{"compound": "clean Si(111)-2×2 with adatoms", "system": "band of the rock of CH3 bonded to Si (mixed with the wag of SiH2 bonded to C and Si; 2 modes per cell) at the reacting site after the step SiH3CH3(g) → SiH2CH3* + H* (at an adatom and the nearest rest atom (bare Si and bare Si)), 1.5 nm² cell", "method": "r2SCAN+rVV10", "remark": "the product may have lower forms", "share of the named motion in the band [%]": 59}
{"compound": "solid Ga2(C8H18As)2(Et)4 (C8H18As has SMILES CC(C)(C)[As-]C(C)(C)C)", "system": "molecular crystal, space group P2/c, 2 formula units per primitive cell, hypothetical packing copied from the In analogue", "method": "PBE0-D4//rev-vdW-DF2", "remark": "the same calculation in rev-vdW-DF2 missed its lab check on differences between like compounds; melting and decomposition are ignored; this method overstates metal-organics' vapor pressures, on average over tenfold", "log10 of the vapor pressure in Pa (25 °C)": -3.1, "log10 of the vapor pressure in Pa (150 °C)": 3.2, "log10 of the vapor pressure in Pa (200 °C)": 4.8, "log10 of the vapor pressure in Pa (250 °C)": 6.0, "sublimation temperature at a vapor pressure of 1 Torr [K]": 395}
{"compound": "CF3⁺ + As(CF3) + 2e⁻ fragmentation channel of gas-phase As(CF3)2 under electron impact", "method": "r2SCAN-D4//ωB97X-D3(BJ)", "remark": "not checked against measurements", "thermochemical threshold energy at 0 K [eV]": 11.49}
{"compound": "threefold-coordinated Si atom bonded to two Si and one O, close to the interface of HfO2/SiO2 on Si(001)", "system": "0.6 Å into the Si from interface 1, the upper (001) face of Si against SiO2, total charge +1, reaction: Si-H + H in a bond of the channel → bare Si + H2", "method": "HISS + transition-state theory with a kT/h prefactor", "remark": "one path at one site in one model; the same calculation in HSE06 missed its lab check", "log10 of the zero-point-corrected reverse rate per second (at 125 °C)": 3.1, "log10 of the zero-point-corrected reverse rate per second (at 400 °C)": 7.3}
{"compound": "gaseous Hf(NMe2)4", "system": "name: tetrakis(dimethylamido)hafnium (TDMAH)", "method": "ωB97M-V//ωB97X-D3(BJ)", "change in the cation's energy on relaxing from the neutral's geometry [eV]": -0.69}
{"compound": "monoclinic gallium oxide", "system": "Ga vacancy, charge +1, spin 1, on the Ga site with 4 O at a mean 1.84 Å, about C1 symmetry, nucleus: Ga with 6 O at 1.90 to 2.12 Å, 1.97 Å from the atom with the most spin", "method": "r2SCAN on HSE06 geometries", "remark": "a lower, rearranged state exists; the state is in doubt", "quadrupole coupling eQVzz/h of ⁶⁹Ga [MHz]": 17.3, "net spin on the atom (in its Voronoi cell) [electrons]": -0.007}
{"compound": "interstitial N at the metastable form of the coincidence interface of Al3Sc(111) with N-terminated wurtzite AlN(000-1)", "system": "one impurity atom per 1.16 nm², near-coincidence match of 4:13 surface cells, in-plane rotation 13.9°, misfit accommodated by straining AlN 3.2% and 3.2%", "method": "RPBE", "remark": "not checked against measurements; an idealized interface, with no sites tried inside the AlN; the clean interface may be only metastable", "segregation energy from an interstitial site in bulk Al3Sc (negative if bound) (most stable site) [eV]": -1.83}
{"compound": "N on O's site in amorphous In-Zn oxide (In:Zn = 2:1)", "system": "at an O site originally bonded to Zn at 1.87 Å, In at 2.04 Å, Zn at 2.05 Å, Fermi level at the conduction band minimum, against ½N2 and ½O2", "method": "HSE06 (relaxed in HSE06)", "remark": "a learned potential made the glass; not checked against measurements, and a related check on crystals missed; one site in one model", "formation energy (charge +1) [eV]": 4.74, "formation energy (charge 0) [eV]": 4.46, "formation energy (charge -1) [eV]": 4.35}
{"compound": "interstitial O at the (113) twin boundary of C54-TiSi2", "system": "2.79 solute atoms per nm², with a the shortest axis and c the longest", "method": "PBEsol + Landauer transport", "remark": "the same calculation in r2SCAN missed its lab check on pure metals' clean boundaries; may not be converged", "specific resistance added to the clean boundary's [fΩ m²]": 0.5, "specific resistance [fΩ m²]": 2.16, "mean electron reflection probability [%]": 56.4, "Landauer conductance per area [×10¹⁵ S/m²]": 0.2616}
{"compound": "amorphous InGaZnO4 (a-InGaZnO4)", "system": "Zn atom (with a share of the trapped electrons; neighbours O at 1.87 and 2.07 Å; H at 2.20 Å; nearest metal Ga at 2.32 Å; 1.87 Å from the defect) at an O vacancy holding one H (charge -1; as H on metal; the missing O was bonded to 1 Ga and 2 Zn; nearest metals Zn at 1.9 Å, Ga at 2.0 Å, Zn at 2.1 Å, Ga at 2.6 Å and Zn at 2.9 Å)", "method": "r2SCAN ΔSCF", "remark": "not checked against measurements; a learned potential made the glass; metals trap two of the electrons, and in HSE06 such forms are almost never as stable as charge +1; includes a lasting rearrangement of the glass; without the cell's charged background, about 0.2 eV higher per unit of positive charge", "core-level Zn 2p binding-energy shift (relative to its element's mean in the defect-free film) [eV]": 0.45}
{"compound": "the gas-phase reaction SiH3(iPr) → SiH4 + propene", "method": "ωB97M-V//PBE0-D3(BJ)", "remark": "not checked against measurements", "activation enthalpy at 298 K (one step) [kJ/mol]": 329.6, "Gibbs energy of activation at 298 K and 1 bar (one step) [kJ/mol]": 331, "Gibbs energy of activation at 500 K and 1 bar (one step) [kJ/mol]": 333, "Gibbs energy of activation at 700 K and 1 bar (one step) [kJ/mol]": 334}
{"compound": "loss of one O atom from adsorbed HCOO to the W(110) surface, leaving HCO* and O*", "method": "RPBE//rev-vdW-DF2", "remark": "the saddle has no imaginary mode on a rigid slab; the saddle is mainly another motion than the bond's breaking", "activation barrier from the adsorbed reactant [eV]": 0.12}
{"compound": "cubic RuTi", "space_group": "Pm-3m", "system": "Co substituting for Ru", "method": "optB86b-vdW on r2SCAN geometries", "remark": "not checked against measurements", "solution energy (against bulk Co and bulk Ru) [eV]": 0.88}
{"compound": "dissociation of an isolated SnBr3I molecule into SnBr2I and Br⁻ upon capture of a free electron", "method": "CCSD(T)//ωB97X-D3(BJ)", "remark": "not checked against measurements", "thermochemical threshold energy at 0 K [eV]": -0.33}
{"compound": "orthorhombic ZrSi2 (zirconium disilicide)", "space_group": "Cmcm", "system": "off-center Zr on Si's site, Si 4c site with nearest-neighbor Si at 2.39 Å", "method": "RPBE + defect scattering theory", "remark": "not checked against measurements", "residual resistivity in the dilute limit (averaged over directions) [μΩ cm per at.%]": 27.3}
{"compound": "a 2-atom Ni cluster on monolayer h-BN", "system": "unreacted with the surface", "method": "r2SCAN+rVV10", "remark": "this method missed its lab check", "energy of the heaped or upright form less the flat-lying form [eV]": -0.19}